Bi2Fe2Al2O9 (Pbam) was studied in r2SCAN+U, where its shear modulus equals 60.5 GPa, its Young's modulus equals 151 GPa, its Poisson ratio equals 0.25, its density equals 6.20 g/cm³, its hydrostatic bulk modulus equals 100 GPa and its universal anisotropy index equals 0.35.
orthorhombic intermetallic BaPtGa2 (Cmcm) was studied in DFT (r2SCAN), where its shear modulus equals 24.5 GPa, its Young's modulus equals 65.1 GPa, its Poisson ratio equals 0.33, its density equals 8.25 g/cm³, its hydrostatic bulk modulus equals 61.6 GPa and its universal anisotropy index equals 1.2.
Within DFT (r2SCAN), hexagonal scandium zirconium phosphide ScZrP (P-62m) is found to have a shear modulus of 87.2 GPa, a Young's modulus of 213 GPa, a Poisson ratio of 0.22, a density of 5.08 g/cm³, a hydrostatic bulk modulus of 127 GPa and a universal anisotropy index of 0.14.
monoclinic NpS2Cl2 (C2/m) was studied in r2SCAN+rVV10, where its shear modulus equals 10.3 GPa, its Young's modulus equals 26.2 GPa, its Poisson ratio equals 0.28, its density equals 4.69 g/cm³, its hydrostatic bulk modulus equals 17.3 GPa and its universal anisotropy index equals 1.2.
Within DFT (r2SCAN), orthorhombic nickel boride Ni3B (Pnma) is found to have a shear modulus of 89.5 GPa, a Young's modulus of 240 GPa, a Poisson ratio of 0.34, a density of 8.48 g/cm³, a hydrostatic bulk modulus of 251 GPa and a universal anisotropy index of 0.54. Experiment gives it a density of 8.17 g/cm³ (298 K).
hexagonal Ti6Si2B (P-62m) was studied in DFT (r2SCAN), where its shear modulus equals 112 GPa, its Young's modulus equals 271 GPa, its Poisson ratio equals 0.21, its density equals 4.48 g/cm³, its hydrostatic bulk modulus equals 157 GPa and its universal anisotropy index equals 0.16.
Within DFT (r2SCAN), hexagonal intermetallic FePt2 (P-62m) is found to have a shear modulus of 81.1 GPa, a Young's modulus of 218 GPa, a Poisson ratio of 0.34, a density of 17.1 g/cm³, a hydrostatic bulk modulus of 232 GPa and a universal anisotropy index of 0.18.
Within r2SCAN+rVV10, monoclinic Bi2InSe4Cl (C2/m) is found to have a shear modulus of 20.5 GPa, a Young's modulus of 51.9 GPa, a Poisson ratio of 0.26, a density of 7.02 g/cm³, a hydrostatic bulk modulus of 27.9 GPa and a universal anisotropy index of 2.7.
Within DFT (r2SCAN), monoclinic intermetallic Sc3Ag2Sn4 (C2/m) is found to have a shear modulus of 30.2 GPa, a Young's modulus of 78.5 GPa, a Poisson ratio of 0.30, a density of 6.68 g/cm³, a hydrostatic bulk modulus of 61.2 GPa and a universal anisotropy index of 1.5.
Within DFT (r2SCAN), Mg3HfPt4 (Pmma) is found to have a shear modulus of 63.3 GPa, a Young's modulus of 167 GPa, a Poisson ratio of 0.32, a density of 13.2 g/cm³, a hydrostatic bulk modulus of 153 GPa and a universal anisotropy index of 0.35.
hexagonal Ac(OH)3 (P63/m) was studied in DFT (r2SCAN), where its shear modulus equals 18.6 GPa, its Young's modulus equals 50.0 GPa, its Poisson ratio equals 0.34, its density equals 5.86 g/cm³, its hydrostatic bulk modulus equals 51.7 GPa and its universal anisotropy index equals 0.98.
tetragonal strontium rhodium gallium germanide SrRh2GaGe (P4/nmm) was studied in DFT (r2SCAN), where its shear modulus equals 44.1 GPa, its Young's modulus equals 117 GPa, its Poisson ratio equals 0.33, its density equals 7.74 g/cm³, its hydrostatic bulk modulus equals 115 GPa and its universal anisotropy index equals 0.17.
tetragonal Y5GeSe4 (I4/m) was studied in DFT (r2SCAN), where its shear modulus equals 47.3 GPa, its Young's modulus equals 118 GPa, its Poisson ratio equals 0.25, its density equals 5.69 g/cm³, its hydrostatic bulk modulus equals 79.2 GPa and its universal anisotropy index equals 1.2.
Within r2SCAN+U, orthorhombic chromium oxide CrO (Cccm) is found to have a shear modulus of 38.8 GPa, a Young's modulus of 107 GPa, a Poisson ratio of 0.38, a density of 4.80 g/cm³, a hydrostatic bulk modulus of 140 GPa and a universal anisotropy index of 3.9.
Within DFT (r2SCAN), Zr6IrGa2 (P-62m) is found to have a shear modulus of 54.0 GPa, a Young's modulus of 140 GPa, a Poisson ratio of 0.30, a density of 7.91 g/cm³, a hydrostatic bulk modulus of 116 GPa and a universal anisotropy index of 0.06.
Within DFT (r2SCAN), orthorhombic manganese palladium phosphide Mn3PdP2 (Pmc21) is found to have a shear modulus of 49.8 GPa, a Young's modulus of 127 GPa, a Poisson ratio of 0.28, a density of 6.51 g/cm³, a hydrostatic bulk modulus of 95.1 GPa and a universal anisotropy index of 0.05.
orthorhombic erbium manganese oxide ErMnO3 (Pnma) was studied in r2SCAN+U, where its shear modulus equals 80.1 GPa, its Young's modulus equals 209 GPa, its Poisson ratio equals 0.31, its density equals 8.07 g/cm³, its hydrostatic bulk modulus equals 180 GPa and its universal anisotropy index equals 0.23. Measurements on ErMnO3 (hexagonal, P63cm) find a density of 7.2 g/cm³ (pycnometry).
orthorhombic Dy2OS2 (Pnma) was studied in DFT (r2SCAN), where its shear modulus equals 40.2 GPa, its Young's modulus equals 104 GPa, its Poisson ratio equals 0.30, its density equals 6.78 g/cm³, its hydrostatic bulk modulus equals 85.3 GPa and its universal anisotropy index equals 0.47.
orthorhombic strontium yttrium manganese nitride SrY2MnN4 (Cmcm) was studied in DFT (r2SCAN), where its shear modulus equals 75.9 GPa, its Young's modulus equals 191 GPa, its Poisson ratio equals 0.26, its density equals 5.29 g/cm³, its hydrostatic bulk modulus equals 131 GPa and its universal anisotropy index equals 0.25.
trigonal intermetallic SrMgAg2In2 (P-3m1) was studied in DFT (r2SCAN), where its shear modulus equals 23.4 GPa, its Young's modulus equals 60.6 GPa, its Poisson ratio equals 0.30, its density equals 6.18 g/cm³, its hydrostatic bulk modulus equals 47.1 GPa and its universal anisotropy index equals 0.71.
Within DFT (r2SCAN), tetragonal intermetallic ScTa2Fe3 (P4/mmm) is found to have a shear modulus of 79.8 GPa, a Young's modulus of 205 GPa, a Poisson ratio of 0.29, a density of 10.8 g/cm³, a hydrostatic bulk modulus of 159 GPa and a universal anisotropy index of 0.33.
Within r2SCAN+rVV10, triclinic C14H8Ag2N8 (P-1) is found to have a shear modulus of 8.4 GPa, a Young's modulus of 22.3 GPa, a Poisson ratio of 0.34, a density of 2.42 g/cm³, a hydrostatic bulk modulus of 13.7 GPa and a universal anisotropy index of 9.9.
MnS2O6F2 (P-3) was studied in r2SCAN+U+rVV10, where its shear modulus equals 13.6 GPa, its Young's modulus equals 33.4 GPa, its Poisson ratio equals 0.22, its density equals 2.79 g/cm³, its hydrostatic bulk modulus equals 20.1 GPa and its universal anisotropy index equals 1.4. In the lab, MnS2O6F2 (phase not stated) shows a density of 2.64 g/cm³ (powder, 296 K, displacement in CCl4).
triclinic C18H12F4 (P-1) was studied in r2SCAN+rVV10, where its shear modulus equals 4.5 GPa, its Young's modulus equals 12.2 GPa, its Poisson ratio equals 0.35, its density equals 1.54 g/cm³, its hydrostatic bulk modulus equals 11.7 GPa and its universal anisotropy index equals 7.3.